Relaxed structures from a DFT study of an adlayer of N(CH3)3 on Al/Cu-terminated θ-CuAl2(101)

They can include metastable forms and reference structures, such as a clean host or a free molecule. Learned potentials proposed many of the starting structures, and made any amorphous part.

A slab (Al48C9Cu24H27N3), relaxed in rev-vdW-DF2 with the first 30 atoms held:
111
Lattice="12.0884 0 0 -3.0221 11.6434 0 0 0 22.5" pbc="T T F"
Al 3.979 2.763 6
Al 10.023 2.763 6
Al 0.957 6.644 6
Al 7.001 6.644 6
Al -2.065 10.525 6
Al 3.979 10.525 6
Cu 0 1.254 6.348
Cu 6.044 1.254 6.348
Cu 3.022 5.135 6.348
Cu 9.066 5.135 6.348
Cu 0 9.016 6.348
Cu 6.044 9.016 6.348
Al 0.957 3.626 6.696
Al 7.001 3.626 6.696
Al 3.979 7.507 6.696
Al 10.023 7.507 6.696
Al 0.957 11.388 6.696
Al 7.001 11.388 6.696
Al 2.065 1.235 7.896
Al 8.11 1.235 7.896
Al -0.957 5.116 7.896
Al 5.088 5.116 7.896
Al 2.065 8.997 7.896
Al 8.11 8.997 7.896
Cu 3.022 3.607 8.244
Cu 9.066 3.607 8.244
Cu 0 7.488 8.244
Cu 6.044 7.488 8.244
Cu 3.022 11.369 8.244
Cu 9.066 11.369 8.244
Al 5.07 2.079 8.591
Al 11.123 2.094 8.585
Al 2.041 5.954 8.575
Al 8.084 5.956 8.57
Al -0.981 9.84 8.596
Al 5.06 9.842 8.593
Al 7.006 3.565 9.735
Al 3.992 7.439 9.723
Al 10.043 7.425 9.717
Al 0.957 11.352 9.731
Al 6.993 11.352 9.731
Al 0.983 3.561 9.768
Cu 3.02 2.047 10.142
Cu -0.009 5.908 10.144
Cu 6.019 5.919 10.132
Cu 9.053 2.056 10.153
Cu 2.981 9.83 10.18
Cu 9.018 9.825 10.184
Al 0.989 0.508 10.481
Al 7.002 0.548 10.518
Al 10.071 4.341 10.494
Al 3.988 4.353 10.495
Al 0.962 8.232 10.506
Al 6.989 8.244 10.51
Al 11.104 1.95 11.638
Al 2.015 5.846 11.633
Al 8.066 5.831 11.57
Al -0.998 9.779 11.579
Al 5.03 9.796 11.603
Al 5.066 1.997 11.706
Cu 9.117 8.14 11.935
Cu 3.063 0.434 12.011
Cu 9.081 0.451 12.012
Cu 0.031 4.28 12.046
Cu 6.051 4.294 11.996
Cu 3.067 8.155 11.955
Al -1.378 6.343 12.316
Al 4.649 6.343 12.321
Al 1.678 2.495 12.353
Al 7.851 2.694 12.406
Al 1.58 10.223 12.388
Al 7.601 10.223 12.391
H 8.106 7.726 14.322
H 1.57 7.803 14.4
H 10.094 2.043 14.522
H 10.247 3.812 14.462
H 6.377 8.135 14.494
H -0.043 8.556 14.487
H -2.309 9.428 14.529
N 8.265 3.092 14.62
H 8.347 5.198 14.569
H 3.542 9.129 14.61
N 7.706 9.779 14.61
N 1.583 9.908 14.598
H 6.708 4.517 14.751
H 3.428 10.903 14.797
H -0.217 10.986 14.839
H -2.771 11.133 14.811
H 7.851 1.05 14.909
C 9.701 2.983 14.936
C 7.388 8.359 14.867
C 0.979 8.591 14.892
H 5.736 10.436 14.941
H 4.276 0.311 15.016
H 10.011 0.042 15.138
H 6.438 2.133 15.055
C 7.76 4.406 15.056
C 2.974 9.944 15.084
C 9.077 10.087 15.06
C 0.803 10.979 15.245
C 7.507 2.021 15.291
C 6.745 10.633 15.325
H 9.864 3.01 16.031
H 7.443 8.143 15.951
H 0.953 8.414 15.983
H 7.849 4.503 16.155
H 3.004 9.833 16.185
H 9.172 9.934 16.151
H 0.777 10.824 16.34
H 7.651 2.068 16.387
H 6.781 10.429 16.412

A slab (Al48C9Cu24H27N3), relaxed in rev-vdW-DF2 with the first 30 atoms held:
111
Lattice="12.0884 0 0 -3.0221 11.6434 0 0 0 22.5" pbc="T T F"
Al 3.979 2.763 6
Al 10.023 2.763 6
Al 0.957 6.644 6
Al 7.001 6.644 6
Al -2.065 10.525 6
Al 3.979 10.525 6
Cu 0 1.254 6.348
Cu 6.044 1.254 6.348
Cu 3.022 5.135 6.348
Cu 9.066 5.135 6.348
Cu 0 9.016 6.348
Cu 6.044 9.016 6.348
Al 0.957 3.626 6.696
Al 7.001 3.626 6.696
Al 3.979 7.507 6.696
Al 10.023 7.507 6.696
Al 0.957 11.388 6.696
Al 7.001 11.388 6.696
Al 2.065 1.235 7.896
Al 8.11 1.235 7.896
Al -0.957 5.116 7.896
Al 5.088 5.116 7.896
Al 2.065 8.997 7.896
Al 8.11 8.997 7.896
Cu 3.022 3.607 8.244
Cu 9.066 3.607 8.244
Cu 0 7.488 8.244
Cu 6.044 7.488 8.244
Cu 3.022 11.369 8.244
Cu 9.066 11.369 8.244
Al 5.059 2.081 8.586
Al 11.112 2.08 8.583
Al 2.046 5.96 8.591
Al 8.087 5.953 8.591
Al -0.976 9.843 8.575
Al 5.076 9.853 8.584
Al 0.964 3.574 9.735
Al 7.013 3.556 9.741
Al 3.978 7.463 9.72
Al 10.025 7.456 9.723
Al 0.98 11.322 9.729
Al 7.013 11.332 9.766
Cu 9.04 2.037 10.146
Cu 3.01 9.805 10.126
Cu 9.043 9.81 10.133
Cu 2.986 2.058 10.183
Cu -0.01 5.935 10.169
Cu 6.034 5.944 10.176
Al 0.956 0.478 10.505
Al 6.999 0.487 10.513
Al 4.006 4.385 10.519
Al 10.066 4.379 10.508
Al 0.987 8.248 10.482
Al 7.011 8.265 10.484
Al 5.044 2.002 11.637
Al 11.052 2.007 11.606
Al 2.078 5.877 11.626
Al 8.148 5.894 11.588
Al -1 9.722 11.587
Al 5.012 9.735 11.646
Cu 3.074 0.39 11.959
Cu 9.074 0.409 12.045
Cu 0.073 4.303 12.003
Cu 6.096 4.31 11.99
Cu 3.025 8.184 12.001
Cu 9.08 8.191 11.998
Al 7.698 2.5 12.341
Al 7.659 10.223 12.337
Al 1.669 10.251 12.326
Al 4.789 6.546 12.364
Al -1.227 6.553 12.374
Al 1.498 2.353 12.46
H 7.173 7.284 14.447
H -2.59 11.519 14.372
H -0.804 11.502 14.414
H 6.927 5.512 14.504
H 1.175 7.287 14.521
H 0.818 5.541 14.554
N 5.16 6.662 14.571
N -0.873 6.796 14.604
H -0.557 8.881 14.647
N 1.34 1.763 14.66
H 4.726 4.603 14.71
H 9.821 8.381 14.721
H 5.304 8.766 14.712
H 3.44 1.909 14.83
H 11.325 1.91 14.779
H 10.545 4.798 14.772
H 3.648 8.126 14.792
C 1.318 0.303 14.865
H 3.311 5.689 14.852
H 9.28 6.037 14.945
C 6.584 6.477 14.909
H 0.12 3.436 15.033
C 0.526 6.519 14.969
H 2.543 3.428 15.124
C 4.365 5.553 15.133
C 4.685 7.95 15.112
C -1.252 8.142 15.073
C 0.127 2.359 15.243
C 10.318 5.786 15.198
C 2.54 2.342 15.291
H 1.286 0.068 15.948
H 6.722 6.492 16.007
H 0.649 6.518 16.07
H 4.456 5.531 16.236
H 4.75 7.944 16.216
H -1.21 8.187 16.178
H 0.1 2.189 16.337
H 10.436 5.76 16.298
H 2.546 2.139 16.379

A slab (Al48C9Cu24H27N3), relaxed in rev-vdW-DF2 with the first 30 atoms held:
111
Lattice="12.0884 0 0 -3.0221 11.6434 0 0 0 22.5" pbc="T T F"
Al 3.979 2.763 6
Al 10.023 2.763 6
Al 0.957 6.644 6
Al 7.001 6.644 6
Al -2.065 10.525 6
Al 3.979 10.525 6
Cu 0 1.254 6.348
Cu 6.044 1.254 6.348
Cu 3.022 5.135 6.348
Cu 9.066 5.135 6.348
Cu 0 9.016 6.348
Cu 6.044 9.016 6.348
Al 0.957 3.626 6.696
Al 7.001 3.626 6.696
Al 3.979 7.507 6.696
Al 10.023 7.507 6.696
Al 0.957 11.388 6.696
Al 7.001 11.388 6.696
Al 2.065 1.235 7.896
Al 8.11 1.235 7.896
Al -0.957 5.116 7.896
Al 5.088 5.116 7.896
Al 2.065 8.997 7.896
Al 8.11 8.997 7.896
Cu 3.022 3.607 8.244
Cu 9.066 3.607 8.244
Cu 0 7.488 8.244
Cu 6.044 7.488 8.244
Cu 3.022 11.369 8.244
Cu 9.066 11.369 8.244
Al 5.063 2.078 8.596
Al 11.104 2.08 8.594
Al 2.057 5.975 8.585
Al 8.092 5.961 8.591
Al -0.983 9.837 8.57
Al 5.063 9.835 8.575
Al 0.949 3.591 9.731
Al 7.001 3.591 9.729
Al 10.028 7.446 9.737
Al 0.977 11.307 9.716
Al 7.014 11.319 9.723
Al 4.006 7.442 9.767
Cu 6.043 5.929 10.142
Cu 3.014 9.789 10.143
Cu 9.042 9.8 10.133
Cu 2.974 2.064 10.185
Cu 9.026 2.069 10.18
Cu -0.013 5.938 10.152
Al 0.945 0.483 10.51
Al 7.008 0.47 10.505
Al 4.011 4.389 10.481
Al 10.024 4.432 10.519
Al 1.006 8.223 10.495
Al 7.012 8.234 10.496
Al 5.048 2.015 11.579
Al 11.076 2.036 11.6
Al 2.038 5.832 11.638
Al -0.999 9.714 11.568
Al 5.038 9.728 11.634
Al 8.089 5.879 11.707
Cu 3.072 0.378 11.933
Cu 9.113 0.393 11.954
Cu 0.013 4.337 12.013
Cu 6.084 4.317 12.009
Cu 3.054 8.162 12.046
Cu 9.075 8.176 11.998
Al 1.651 10.232 12.315
Al 7.673 10.226 12.323
Al 1.56 2.468 12.387
Al 7.626 2.466 12.382
Al 4.701 6.377 12.353
Al -1.204 6.583 12.412
H -0.957 11.624 14.324
H 7.694 0.07 14.421
H 0.34 0.402 14.506
H 6.065 0.788 14.527
H 3.752 1.669 14.509
H 1.051 5.947 14.525
H 1.215 7.713 14.45
H -0.673 9.114 14.547
H 9.637 1.439 14.587
N 1.681 2.037 14.603
N 7.662 2.177 14.59
N -0.77 7.009 14.624
H 9.49 3.214 14.735
H 9.772 8.447 14.747
H 5.842 3.217 14.849
H 3.305 3.38 14.781
C 1.355 0.621 14.87
C 7.093 0.851 14.912
H -1.192 4.974 14.948
C 0.666 6.892 14.934
C 3.058 2.338 15.04
H -0.281 2.712 14.95
H 7.294 4.222 14.985
C -1.263 8.332 15.046
C 9.06 2.253 15.053
H 0.984 3.952 15.123
H 9.487 6.065 15.075
C 6.869 3.24 15.237
C 0.734 2.903 15.321
C -1.533 5.953 15.312
H 1.416 0.41 15.956
H 7.091 0.688 16.006
H 0.834 6.927 16.028
H 3.16 2.192 16.132
H -1.167 8.442 16.144
H 9.111 2.168 16.155
H 6.866 3.099 16.334
H 0.782 2.708 16.41
H -1.388 6.018 16.408

A slab (Al48C12Cu24H36N4), relaxed in rev-vdW-DF2 with the first 30 atoms held:
124
Lattice="12.0884 0 0 -3.0221 11.6434 0 0 0 22.5" pbc="T T F"
Al 3.979 2.763 6
Al 10.023 2.763 6
Al 0.957 6.644 6
Al 7.001 6.644 6
Al -2.065 10.525 6
Al 3.979 10.525 6
Cu 0 1.254 6.348
Cu 6.044 1.254 6.348
Cu 3.022 5.135 6.348
Cu 9.066 5.135 6.348
Cu 0 9.016 6.348
Cu 6.044 9.016 6.348
Al 0.957 3.626 6.696
Al 7.001 3.626 6.696
Al 3.979 7.507 6.696
Al 10.023 7.507 6.696
Al 0.957 11.388 6.696
Al 7.001 11.388 6.696
Al 2.065 1.235 7.896
Al 8.11 1.235 7.896
Al -0.957 5.116 7.896
Al 5.088 5.116 7.896
Al 2.065 8.997 7.896
Al 8.11 8.997 7.896
Cu 3.022 3.607 8.244
Cu 9.066 3.607 8.244
Cu 0 7.488 8.244
Cu 6.044 7.488 8.244
Cu 3.022 11.369 8.244
Cu 9.066 11.369 8.244
Al 5.065 2.078 8.571
Al 11.11 2.078 8.571
Al 2.042 5.965 8.59
Al 8.086 5.965 8.59
Al -0.974 9.842 8.587
Al 5.07 9.842 8.587
Al 0.975 3.559 9.723
Al 7.019 3.559 9.723
Al 3.981 7.464 9.742
Al 10.025 7.464 9.742
Al 0.966 11.329 9.732
Al 7.01 11.329 9.732
Cu 3.003 2.04 10.13
Cu 9.047 2.04 10.13
Cu -0.04 5.945 10.18
Cu 6.004 5.945 10.18
Cu 3.02 9.817 10.164
Cu 9.064 9.817 10.164
Al 0.99 0.47 10.481
Al 7.034 0.47 10.481
Al 3.969 4.367 10.51
Al 10.013 4.367 10.51
Al 0.994 8.285 10.508
Al 7.038 8.286 10.508
Al 5.035 1.954 11.584
Al 11.079 1.954 11.584
Al 2.009 5.914 11.609
Al 8.053 5.914 11.609
Al -0.936 9.747 11.646
Al 5.108 9.747 11.646
Cu 3.037 0.414 12.001
Cu 9.081 0.414 12.001
Cu 0.046 4.268 11.95
Cu 6.091 4.268 11.95
Cu 3.077 8.213 12.024
Cu 9.121 8.213 12.024
Al 1.623 2.45 12.315
Al 7.667 2.45 12.315
Al -1.463 6.315 12.419
Al 4.581 6.315 12.419
Al 1.801 10.439 12.392
Al 7.845 10.439 12.392
H 4.758 3.694 14.279
H 10.799 3.694 14.279
H 3.077 4.269 14.436
H 9.119 4.271 14.436
H -2.038 9.721 14.538
H 4.005 9.717 14.539
H -1.851 11.49 14.489
H 4.196 11.485 14.489
H 5.357 1.262 14.637
H 11.396 1.262 14.638
H 0.546 5.191 14.642
H 6.592 5.194 14.642
N -1.48 5.754 14.68
N 4.563 5.753 14.68
N 2.208 10.804 14.653
N 8.252 10.803 14.653
H 3.703 0.616 14.769
H 9.744 0.612 14.771
C 4.095 4.366 14.845
C 10.137 4.367 14.845
H 2.665 6.609 14.947
H 8.711 6.614 14.947
H 1.77 8.762 14.894
H 7.818 8.761 14.892
H 0.246 6.917 15.003
H 6.288 6.919 15.004
C -2.407 10.667 14.964
C 3.638 10.664 14.964
C 4.744 0.475 15.099
C 10.785 0.473 15.1
H 0.37 9.856 15.051
H 6.415 9.852 15.051
C -0.106 5.89 15.187
C 5.938 5.892 15.187
H 4.032 7.7 15.274
H 10.08 7.702 15.274
C 1.434 9.73 15.295
C 7.48 9.727 15.294
C 3.667 6.671 15.391
C 9.714 6.673 15.391
H 4.094 4.08 15.916
H 10.135 4.082 15.916
H -2.238 10.683 16.06
H 3.807 10.68 16.061
H 4.809 0.557 16.203
H 10.85 0.555 16.203
H -0.064 5.674 16.273
H 5.98 5.676 16.273
H 7.614 9.748 16.394
H 1.568 9.751 16.395
H 3.62 6.417 16.469
H 9.665 6.418 16.469

A slab (Al48C12Cu24H36N4), relaxed in rev-vdW-DF2 with the first 30 atoms held:
124
Lattice="12.0884 0 0 -3.0221 11.6434 0 0 0 22.5" pbc="T T F"
Al 3.979 2.763 6
Al 10.023 2.763 6
Al 0.957 6.644 6
Al 7.001 6.644 6
Al -2.065 10.525 6
Al 3.979 10.525 6
Cu 0 1.254 6.348
Cu 6.044 1.254 6.348
Cu 3.022 5.135 6.348
Cu 9.066 5.135 6.348
Cu 0 9.016 6.348
Cu 6.044 9.016 6.348
Al 0.957 3.626 6.696
Al 7.001 3.626 6.696
Al 3.979 7.507 6.696
Al 10.023 7.507 6.696
Al 0.957 11.388 6.696
Al 7.001 11.388 6.696
Al 2.065 1.235 7.896
Al 8.11 1.235 7.896
Al -0.957 5.116 7.896
Al 5.088 5.116 7.896
Al 2.065 8.997 7.896
Al 8.11 8.997 7.896
Cu 3.022 3.607 8.244
Cu 9.066 3.607 8.244
Cu 0 7.488 8.244
Cu 6.044 7.488 8.244
Cu 3.022 11.369 8.244
Cu 9.066 11.369 8.244
Al 5.066 2.078 8.571
Al 11.11 2.078 8.571
Al 2.042 5.965 8.59
Al 8.086 5.965 8.59
Al -0.974 9.842 8.587
Al 5.07 9.842 8.587
Al 0.974 3.559 9.723
Al 7.019 3.559 9.724
Al 3.98 7.464 9.742
Al 10.024 7.465 9.741
Al 0.966 11.329 9.733
Al 7.01 11.328 9.733
Cu 3.003 2.04 10.13
Cu 9.047 2.04 10.13
Cu -0.04 5.945 10.179
Cu 6.004 5.945 10.179
Cu 3.02 9.817 10.164
Cu 9.064 9.817 10.164
Al 0.99 0.47 10.481
Al 7.035 0.47 10.482
Al 3.969 4.367 10.51
Al 10.013 4.367 10.51
Al 0.994 8.286 10.509
Al 7.038 8.286 10.509
Al 5.035 1.954 11.584
Al 11.079 1.955 11.583
Al 2.008 5.914 11.608
Al 8.052 5.914 11.609
Al -0.936 9.747 11.647
Al 5.108 9.748 11.647
Cu 3.037 0.414 12.002
Cu 9.082 0.414 12.002
Cu 0.046 4.268 11.951
Cu 6.09 4.268 11.951
Cu 3.077 8.213 12.024
Cu 9.121 8.213 12.024
Al 1.624 2.451 12.314
Al 7.668 2.451 12.315
Al -1.465 6.314 12.418
Al 4.579 6.314 12.419
Al 1.801 10.438 12.392
Al 7.847 10.439 12.393
H 4.761 3.696 14.28
H 10.807 3.697 14.279
H 3.078 4.263 14.438
H 9.123 4.263 14.437
H -2.038 9.716 14.54
H 4.005 9.718 14.54
H -1.842 11.483 14.487
H 4.196 11.486 14.489
H 5.356 1.262 14.637
H 11.413 1.267 14.632
H 0.544 5.206 14.646
H 6.588 5.204 14.647
N -1.486 5.756 14.679
N 4.557 5.754 14.68
N 2.208 10.804 14.654
N 8.257 10.808 14.654
H 3.703 0.615 14.77
H 9.757 0.626 14.769
C 4.096 4.365 14.846
C 10.141 4.366 14.845
H 2.655 6.602 14.942
H 8.699 6.604 14.941
H 1.771 8.762 14.895
H 7.812 8.769 14.9
H 0.232 6.93 15.001
H 6.276 6.928 15.004
C -2.402 10.665 14.964
C 3.638 10.665 14.965
C 4.744 0.474 15.1
C 10.798 0.482 15.098
H 0.37 9.855 15.052
H 6.416 9.868 15.055
C -0.114 5.902 15.188
C 5.93 5.9 15.19
H 4.016 7.699 15.271
H 10.061 7.7 15.271
C 1.435 9.729 15.296
C 7.48 9.739 15.299
C 3.656 6.669 15.389
C 9.7 6.67 15.388
H 4.096 4.079 15.917
H 10.142 4.081 15.916
H -2.232 10.682 16.061
H 3.808 10.682 16.061
H 4.809 0.557 16.203
H 10.865 0.567 16.201
H -0.071 5.689 16.274
H 5.972 5.687 16.276
H 1.569 9.751 16.396
H 7.614 9.762 16.398
H 3.606 6.414 16.466
H 9.651 6.415 16.465

A slab (Al48C12Cu24H36N4), relaxed in rev-vdW-DF2 with the first 30 atoms held:
124
Lattice="12.0884 0 0 -3.0221 11.6434 0 0 0 22.5" pbc="T T F"
Al 3.979 2.763 6
Al 10.023 2.763 6
Al 0.957 6.644 6
Al 7.001 6.644 6
Al -2.065 10.525 6
Al 3.979 10.525 6
Cu 0 1.254 6.348
Cu 6.044 1.254 6.348
Cu 3.022 5.135 6.348
Cu 9.066 5.135 6.348
Cu 0 9.016 6.348
Cu 6.044 9.016 6.348
Al 0.957 3.626 6.696
Al 7.001 3.626 6.696
Al 3.979 7.507 6.696
Al 10.023 7.507 6.696
Al 0.957 11.388 6.696
Al 7.001 11.388 6.696
Al 2.065 1.235 7.896
Al 8.11 1.235 7.896
Al -0.957 5.116 7.896
Al 5.088 5.116 7.896
Al 2.065 8.997 7.896
Al 8.11 8.997 7.896
Cu 3.022 3.607 8.244
Cu 9.066 3.607 8.244
Cu 0 7.488 8.244
Cu 6.044 7.488 8.244
Cu 3.022 11.369 8.244
Cu 9.066 11.369 8.244
Al 5.066 2.078 8.571
Al 11.11 2.078 8.571
Al 2.043 5.965 8.59
Al 8.087 5.965 8.59
Al -0.973 9.843 8.587
Al 5.071 9.843 8.587
Al 0.975 3.558 9.721
Al 7.02 3.558 9.721
Al 3.98 7.467 9.741
Al 10.024 7.467 9.741
Al 0.967 11.328 9.734
Al 7.011 11.328 9.734
Cu 3.005 2.04 10.129
Cu 9.049 2.04 10.129
Cu -0.038 5.947 10.18
Cu 6.006 5.947 10.18
Cu 3.022 9.818 10.163
Cu 9.066 9.818 10.163
Al 0.992 0.47 10.482
Al 7.037 0.471 10.483
Al 3.971 4.367 10.51
Al 10.015 4.367 10.51
Al 0.994 8.289 10.509
Al 7.038 8.288 10.509
Al 5.038 1.956 11.583
Al 11.082 1.956 11.583
Al 2.014 5.916 11.606
Al 8.059 5.916 11.607
Al -0.936 9.748 11.651
Al 5.108 9.747 11.651
Cu 0.049 4.268 11.946
Cu 6.093 4.268 11.947
Cu 3.04 0.414 12.002
Cu 9.084 0.415 12.001
Cu 3.075 8.217 12.027
Cu 9.119 8.217 12.026
Al 1.631 2.456 12.314
Al 7.675 2.456 12.314
Al -1.454 6.326 12.409
Al 4.59 6.327 12.41
Al 1.806 10.442 12.398
Al 7.85 10.442 12.397
H 4.769 3.722 14.281
H 10.829 3.724 14.284
H 3.099 4.32 14.46
H 9.156 4.312 14.462
H -2.014 9.763 14.541
H 4.031 9.763 14.542
H -1.841 11.532 14.477
H 4.205 11.533 14.476
H 5.354 1.293 14.623
H 11.395 1.29 14.625
H 0.59 5.21 14.608
H 6.628 5.197 14.609
N -1.433 5.788 14.669
N 4.609 5.787 14.67
N 2.225 10.833 14.66
N 8.268 10.831 14.659
H 3.707 0.632 14.772
H 9.749 0.628 14.773
C 4.124 4.407 14.853
C 10.18 4.406 14.854
H 0.308 6.943 14.946
H 6.356 6.93 14.95
H 1.811 8.791 14.924
H 7.854 8.787 14.92
H 2.727 6.672 14.961
H 8.769 6.662 14.96
C -2.388 10.709 14.962
C 3.658 10.711 14.962
C 4.751 0.504 15.097
C 10.793 0.5 15.098
H 0.399 9.871 15.077
H 6.442 9.866 15.076
C -0.049 5.922 15.152
C 5.993 5.911 15.154
H -1.938 7.744 15.256
H 4.114 7.745 15.26
C 1.466 9.758 15.316
C 7.51 9.754 15.315
C 3.737 6.722 15.39
C 9.779 6.719 15.388
H 4.136 4.129 15.926
H 10.194 4.13 15.928
H -2.211 10.735 16.057
H 3.835 10.737 16.057
H 4.822 0.597 16.199
H 10.863 0.592 16.2
H 0.009 5.722 16.241
H 6.049 5.71 16.242
H 1.606 9.792 16.415
H 7.649 9.787 16.413
H 3.701 6.474 16.469
H 9.746 6.472 16.468

A slab (Al48C12Cu24H36N4), relaxed in rev-vdW-DF2 with the first 30 atoms held:
124
Lattice="12.0884 0 0 -3.0221 11.6434 0 0 0 22.5" pbc="T T F"
Al 3.979 2.763 6
Al 10.023 2.763 6
Al 0.957 6.644 6
Al 7.001 6.644 6
Al -2.065 10.525 6
Al 3.979 10.525 6
Cu 0 1.254 6.348
Cu 6.044 1.254 6.348
Cu 3.022 5.135 6.348
Cu 9.066 5.135 6.348
Cu 0 9.016 6.348
Cu 6.044 9.016 6.348
Al 0.957 3.626 6.696
Al 7.001 3.626 6.696
Al 3.979 7.507 6.696
Al 10.023 7.507 6.696
Al 0.957 11.388 6.696
Al 7.001 11.388 6.696
Al 2.065 1.235 7.896
Al 8.11 1.235 7.896
Al -0.957 5.116 7.896
Al 5.088 5.116 7.896
Al 2.065 8.997 7.896
Al 8.11 8.997 7.896
Cu 3.022 3.607 8.244
Cu 9.066 3.607 8.244
Cu 0 7.488 8.244
Cu 6.044 7.488 8.244
Cu 3.022 11.369 8.244
Cu 9.066 11.369 8.244
Al 5.065 2.085 8.59
Al 11.109 2.085 8.59
Al 2.049 5.963 8.588
Al 8.094 5.963 8.588
Al -0.975 9.84 8.575
Al 5.069 9.84 8.574
Al 0.957 3.587 9.744
Al 7.001 3.587 9.744
Al 3.991 7.443 9.742
Al 10.035 7.443 9.742
Al 0.977 11.319 9.726
Al 7.021 11.319 9.726
Cu 3.008 9.795 10.128
Cu 9.052 9.795 10.128
Cu 2.974 2.063 10.174
Cu 9.018 2.063 10.174
Cu -0.001 5.936 10.163
Cu 6.043 5.936 10.163
Al 0.946 0.474 10.506
Al 6.99 0.475 10.506
Al 4.014 4.408 10.51
Al 10.058 4.408 10.51
Al 0.997 8.233 10.49
Al 7.041 8.234 10.491
Al 5.016 2.027 11.596
Al 11.062 2.027 11.595
Al -0.997 9.723 11.588
Al 5.048 9.724 11.585
Al 2.083 5.868 11.651
Al 8.126 5.869 11.652
Cu 3.069 0.39 11.951
Cu 9.113 0.392 11.953
Cu 0.054 4.328 12.029
Cu 6.098 4.328 12.029
Cu 3.05 8.175 12.013
Cu 9.092 8.175 12.013
Al 1.662 10.239 12.318
Al 7.708 10.243 12.318
Al 1.523 2.392 12.409
Al 7.563 2.39 12.412
Al -1.213 6.545 12.411
Al 4.835 6.547 12.412
H 1.258 7.425 14.515
H 7.319 7.393 14.519
H 3.978 11.514 14.538
H 8.745 0.23 14.563
H 2.784 0.294 14.582
H -0.46 9.043 14.585
H 5.631 9.042 14.576
H -1.967 11.512 14.564
N 1.456 1.937 14.673
N 7.481 1.92 14.672
H 0.879 5.689 14.65
H 6.911 5.664 14.663
N -0.789 6.963 14.685
N 5.265 6.969 14.687
H -2.17 8.56 14.733
H 3.912 8.589 14.725
H 11.49 1.524 14.803
H 5.413 1.586 14.801
H 9.486 2.545 14.78
H 3.435 2.643 14.775
H -0.17 3.256 14.837
H 5.907 3.3 14.853
C 1.801 0.545 15.008
C 7.771 0.512 14.992
H 8.281 3.844 14.976
H 2.179 3.893 14.962
H 4.584 5.006 15.021
H 10.656 4.986 15.01
C 0.613 6.691 15.022
C 6.662 6.673 15.029
H 9.373 6.222 15.087
H 3.325 6.266 15.089
C -1.147 8.336 15.074
C 4.931 8.35 15.068
C 0.122 2.257 15.195
C 6.161 2.287 15.2
C 8.518 2.801 15.232
C 2.458 2.862 15.226
C 4.361 6.027 15.363
C 10.414 6.001 15.357
H 1.82 0.405 16.108
H 7.783 0.36 16.09
H 0.774 6.744 16.119
H 6.822 6.729 16.125
H -1.079 8.457 16.174
H 5 8.476 16.168
H 0.115 2.229 16.303
H 6.154 2.247 16.307
H 8.577 2.692 16.333
H 2.523 2.764 16.328
H -1.556 6.059 16.458
H 4.478 6.088 16.463
